Simulation summary

- free pair of neutral chromium and arsenic atoms, lowest-energy state found, with respect to the isolated atoms: scalar-relativistic CCSD(T) (remark: not checked against measurements) interaction energy (0.9 Å apart) 168.2 eV, interaction energy (1 Å apart) 105.7 eV, interaction energy (1.1 Å apart) 67.07 eV, interaction energy (1.2 Å apart) 42.43 eV, interaction energy (1.3 Å apart) 26.81 eV, interaction energy (1.5 Å apart) 9.822 eV
- free pair of neutral neon and mercury atoms, lowest-energy state found, with respect to the isolated atoms: scalar-relativistic CCSD(T) (remark: not checked against measurements) interaction energy (1.2 Å apart) 44.51 eV, interaction energy (1.3 Å apart) 29.11 eV, interaction energy (1.4 Å apart) 19.20 eV, interaction energy (1.5 Å apart) 12.81 eV, interaction energy (1.6 Å apart) 8.641 eV, interaction energy (1.8 Å apart) 4.073 eV
- free pair of neutral silicon and scandium atoms, lowest-energy state found, with respect to the isolated atoms: scalar-relativistic MP2 (remark: not checked against measurements) interaction energy (1 Å apart) 75.05 eV, interaction energy (1.1 Å apart) 47.49 eV, interaction energy (1.2 Å apart) 30.25 eV, interaction energy (1.3 Å apart) 19.17 eV, interaction energy (1.4 Å apart) 12.20 eV, interaction energy (1.5 Å apart) 7.696 eV
- free pair of neutral bromine and tin atoms, lowest-energy state found, with respect to the isolated atoms: scalar-relativistic CCSD(T) (remark: not checked against measurements) interaction energy (0.4 Å apart) 5009.3 eV, interaction energy (0.45 Å apart) 3524.0 eV, interaction energy (0.5 Å apart) 2549.5 eV, interaction energy (0.6 Å apart) 1447.3 eV, interaction energy (0.7 Å apart) 875.0 eV, interaction energy (0.8 Å apart) 535.0 eV
- free pair of neutral calcium and cesium atoms, lowest-energy state found, with respect to the isolated atoms: scalar-relativistic r2SCAN (remark: not checked against measurements) interaction energy (2 Å apart) 7.985 eV, interaction energy (2.2 Å apart) 4.537 eV, interaction energy (2.4 Å apart) 2.678 eV, interaction energy (2.6 Å apart) 1.649 eV, interaction energy (2.8 Å apart) 1.035 eV, interaction energy (3 Å apart) 0.635 eV
- an isolated pair of neutral As and Cd atoms, lowest electronic state found, relative to the separate atoms: scalar-relativistic ωB97M-V (remark: not checked against measurements) interaction energy (1.3 Å apart) 45.81 eV, interaction energy (1.4 Å apart) 29.83 eV, interaction energy (1.5 Å apart) 19.52 eV, interaction energy (1.6 Å apart) 12.75 eV, interaction energy (1.8 Å apart) 5.269 eV, interaction energy (2 Å apart) 2.002 eV
- free pair of neutral hydrogen and scandium atoms, lowest-energy state found, with respect to the isolated atoms: scalar-relativistic CCSD(T) (remark: not checked against measurements) interaction energy (0.6 Å apart) 39.52 eV, interaction energy (0.7 Å apart) 23.52 eV, interaction energy (0.8 Å apart) 14.40 eV, interaction energy (0.9 Å apart) 8.781 eV, interaction energy (1 Å apart) 5.076 eV, interaction energy (1.1 Å apart) 2.523 eV
- free pair of neutral aluminum and potassium atoms, lowest-energy state found, with respect to the isolated atoms: scalar-relativistic r2SCAN (remark: not checked against measurements) interaction energy (0.9 Å apart) 113.2 eV, interaction energy (1 Å apart) 79.43 eV, interaction energy (1.1 Å apart) 54.17 eV, interaction energy (1.2 Å apart) 36.69 eV, interaction energy (1.3 Å apart) 24.98 eV, interaction energy (1.4 Å apart) 17.22 eV
- free pair of neutral fluorine and germanium atoms, lowest-energy state found, with respect to the isolated atoms: scalar-relativistic r2SCAN (remark: not checked against measurements) interaction energy (1 Å apart) 36.22 eV, interaction energy (1.1 Å apart) 17.94 eV, interaction energy (1.2 Å apart) 7.280 eV, interaction energy (1.3 Å apart) 1.162 eV, interaction energy (1.4 Å apart) -2.266 eV, interaction energy (1.5 Å apart) -4.103 eV
- free pair of neutral copper and zirconium atoms, lowest-energy state found, with respect to the isolated atoms: scalar-relativistic PBE0 (remark: not checked against measurements) interaction energy (0.25 Å apart) 11710.6 eV, interaction energy (0.3 Å apart) 7526.5 eV, interaction energy (0.35 Å apart) 5038.6 eV, interaction energy (0.4 Å apart) 3513.2 eV, interaction energy (0.45 Å apart) 2500.4 eV, interaction energy (0.5 Å apart) 1826.2 eV
- free pair of neutral cadmium and lutetium atoms, lowest-energy state found, with respect to the isolated atoms: scalar-relativistic r2SCAN (remark: not checked against measurements) interaction energy (0.4 Å apart) 7660.1 eV, interaction energy (0.45 Å apart) 5293.6 eV, interaction energy (0.5 Å apart) 3722.1 eV, interaction energy (0.6 Å apart) 1991.5 eV, interaction energy (0.7 Å apart) 1135.4 eV, interaction energy (0.8 Å apart) 662.6 eV
- an isolated pair of neutral Sb and Cs atoms, lowest electronic state found, relative to the separate atoms: scalar-relativistic LDA (remark: not checked against measurements) interaction energy (0.35 Å apart) 9993.1 eV, interaction energy (0.4 Å apart) 6997.8 eV, interaction energy (0.45 Å apart) 5020.7 eV, interaction energy (0.5 Å apart) 3701.2 eV, interaction energy (0.6 Å apart) 2058.6 eV, interaction energy (0.7 Å apart) 1226.8 eV
- an isolated pair of neutral Ba and Hg atoms, lowest electronic state found, relative to the separate atoms: scalar-relativistic ωB97M-V (remark: not checked against measurements) interaction energy (0.4 Å apart) 9313.0 eV, interaction energy (0.45 Å apart) 6534.1 eV, interaction energy (0.5 Å apart) 4742.5 eV, interaction energy (0.6 Å apart) 2642.8 eV, interaction energy (0.7 Å apart) 1531.3 eV, interaction energy (0.8 Å apart) 934.6 eV
- an isolated pair of neutral O and Na atoms, lowest electronic state found, relative to the separate atoms: scalar-relativistic MP2 (remark: not checked against measurements) interaction energy (0.7 Å apart) 76.08 eV, interaction energy (0.8 Å apart) 46.99 eV, interaction energy (0.9 Å apart) 30.86 eV, interaction energy (1 Å apart) 21.29 eV, interaction energy (1.2 Å apart) 8.481 eV, interaction energy (1.3 Å apart) 4.189 eV
- free pair of neutral zirconium and silver atoms, lowest-energy state found, with respect to the isolated atoms: scalar-relativistic PBE0 (remark: not checked against measurements) interaction energy (0.3 Å apart) 11068.1 eV, interaction energy (0.35 Å apart) 7585.8 eV, interaction energy (0.4 Å apart) 5293.8 eV, interaction energy (0.45 Å apart) 3734.4 eV, interaction energy (0.5 Å apart) 2721.8 eV, interaction energy (0.6 Å apart) 1556.1 eV
- free pair of neutral lithium and tungsten atoms, lowest-energy state found, with respect to the isolated atoms: scalar-relativistic Hartree-Fock (remark: not checked against measurements; lacks spin-orbit coupling, which matters here) interaction energy (1.3 Å apart) 11.70 eV, interaction energy (1.4 Å apart) 8.522 eV, interaction energy (1.5 Å apart) 6.259 eV, interaction energy (1.6 Å apart) 4.626 eV, interaction energy (1.8 Å apart) 2.478 eV, interaction energy (2 Å apart) 1.250 eV
- an isolated pair of neutral Na and Y atoms, lowest electronic state found, relative to the separate atoms: scalar-relativistic LDA (remark: not checked against measurements) interaction energy (1.8 Å apart) 4.281 eV, interaction energy (2 Å apart) 2.092 eV, interaction energy (2.2 Å apart) 0.951 eV, interaction energy (2.4 Å apart) 0.306 eV, interaction energy (2.6 Å apart) -0.052 eV, interaction energy (2.8 Å apart) -0.356 eV
- free pair of neutral argon and selenium atoms, lowest-energy state found, with respect to the isolated atoms: scalar-relativistic r2SCAN (remark: not checked against measurements) interaction energy (0.5 Å apart) 1184.2 eV, interaction energy (0.6 Å apart) 655.5 eV, interaction energy (0.7 Å apart) 397.9 eV, interaction energy (0.8 Å apart) 258.7 eV, interaction energy (0.9 Å apart) 172.2 eV, interaction energy (1 Å apart) 114.9 eV
- free pair of neutral magnesium and tantalum atoms, lowest-energy state found, with respect to the isolated atoms: scalar-relativistic LDA (remark: not checked against measurements) interaction energy (0.6 Å apart) 686.1 eV, interaction energy (0.7 Å apart) 396.0 eV, interaction energy (0.8 Å apart) 244.4 eV
- free pair of neutral sulfur and copper atoms, lowest-energy state found, with respect to the isolated atoms: scalar-relativistic MP2 (remark: not checked against measurements) interaction energy (0.2 Å apart) 8813.3 eV, interaction energy (0.25 Å apart) 5507.8 eV, interaction energy (0.35 Å apart) 2405.8 eV, interaction energy (0.4 Å apart) 1670.1 eV, interaction energy (0.45 Å apart) 1202.4 eV, interaction energy (0.5 Å apart) 893.4 eV
- free pair of neutral manganese and technetium atoms, lowest-energy state found, with respect to the isolated atoms: scalar-relativistic LDA (remark: not checked against measurements) interaction energy (0.25 Å apart) 10902.4 eV, interaction energy (0.3 Å apart) 7098.7 eV, interaction energy (0.35 Å apart) 4738.6 eV, interaction energy (0.4 Å apart) 3300.9 eV, interaction energy (0.45 Å apart) 2360.7 eV, interaction energy (0.5 Å apart) 1726.3 eV
- free pair of neutral nickel and selenium atoms, lowest-energy state found, with respect to the isolated atoms: scalar-relativistic PBE0 (remark: not checked against measurements) interaction energy (0.25 Å apart) 9756.2 eV, interaction energy (0.3 Å apart) 6424.9 eV, interaction energy (0.35 Å apart) 4282.1 eV, interaction energy (0.4 Å apart) 2909.3 eV, interaction energy (0.45 Å apart) 2055.9 eV, interaction energy (0.5 Å apart) 1502.9 eV
- an isolated pair of neutral Ga and Os atoms, lowest electronic state found, relative to the separate atoms: scalar-relativistic CCSD(T) (remark: not checked against measurements) interaction energy (0.9 Å apart) 282.6 eV
- Li + Li system (two neutral atoms in free space), lowest-energy state found, with respect to the isolated atoms: scalar-relativistic r2SCAN (remark: not checked against measurements) interaction energy (2 Å apart) -0.085 eV, interaction energy (2.2 Å apart) -0.465 eV
- free pair of neutral nickel and zinc atoms, lowest-energy state found, with respect to the isolated atoms: scalar-relativistic PBE0 (remark: not checked against measurements) interaction energy (2 Å apart) -0.075 eV, interaction energy (2.2 Å apart) -0.583 eV
- free pair of neutral krypton and mercury atoms, lowest-energy state found, with respect to the isolated atoms: scalar-relativistic LDA (remark: not checked against measurements) interaction energy (0.8 Å apart) 644.3 eV, interaction energy (0.9 Å apart) 397.1 eV, interaction energy (1 Å apart) 248.7 eV, interaction energy (1.1 Å apart) 159.2 eV, interaction energy (1.2 Å apart) 104.1 eV, interaction energy (1.3 Å apart) 69.32 eV
- free pair of neutral argon and tellurium atoms, lowest-energy state found, with respect to the isolated atoms: scalar-relativistic LDA (remark: not checked against measurements) interaction energy (0.25 Å apart) 9690.4 eV, interaction energy (0.3 Å apart) 6428.2 eV, interaction energy (0.35 Å apart) 4337.8 eV, interaction energy (0.4 Å apart) 3046.1 eV, interaction energy (0.45 Å apart) 2214.9 eV, interaction energy (0.5 Å apart) 1661.4 eV
- free pair of neutral cobalt and selenium atoms, lowest-energy state found, with respect to the isolated atoms: scalar-relativistic CCSD(T) (remark: not checked against measurements) interaction energy (0.25 Å apart) 9484.9 eV, interaction energy (0.8 Å apart) 282.2 eV, interaction energy (1 Å apart) 99.53 eV, interaction energy (1.1 Å apart) 60.17 eV, interaction energy (1.2 Å apart) 36.85 eV, interaction energy (1.3 Å apart) 22.16 eV
- free pair of neutral argon and antimony atoms, lowest-energy state found, with respect to the isolated atoms: scalar-relativistic CCSD(T) (remark: not checked against measurements) interaction energy (0.4 Å apart) 3031.7 eV, interaction energy (0.45 Å apart) 2207.3 eV, interaction energy (0.5 Å apart) 1655.8 eV, interaction energy (0.6 Å apart) 981.5 eV, interaction energy (0.7 Å apart) 584.3 eV, interaction energy (0.8 Å apart) 363.8 eV
- free pair of neutral gallium and cesium atoms, lowest-energy state found, with respect to the isolated atoms: scalar-relativistic MP2 (remark: not checked against measurements) interaction energy (1 Å apart) 192.6 eV, interaction energy (1.1 Å apart) 126.7 eV, interaction energy (1.2 Å apart) 85.86 eV, interaction energy (1.3 Å apart) 59.25 eV, interaction energy (1.4 Å apart) 41.30 eV, interaction energy (1.5 Å apart) 28.97 eV
- free pair of neutral sodium and barium atoms, lowest-energy state found, with respect to the isolated atoms: scalar-relativistic r2SCAN (remark: not checked against measurements) interaction energy (3 Å apart) 0.154 eV, interaction energy (3.25 Å apart) -0.176 eV, interaction energy (3.5 Å apart) -0.358 eV
- free pair of neutral hydrogen and cobalt atoms, lowest-energy state found, with respect to the isolated atoms: scalar-relativistic r2SCAN (remark: not checked against measurements; r2SCAN's free Co atom has a configuration that isn't the lowest in CCSD(T)) interaction energy (0.35 Å apart) 172.1 eV, interaction energy (0.4 Å apart) 118.0 eV, interaction energy (0.45 Å apart) 82.72 eV, interaction energy (0.5 Å apart) 59.22 eV, interaction energy (0.6 Å apart) 31.76 eV, interaction energy (0.7 Å apart) 17.52 eV